Calculations on tetragonal B2 Ca2 In1 Ir5 (#127) with DFT-r2SCAN yield an interband ε2 (3 eV) of 12 and an interband ε2 (5 eV) of 8.3.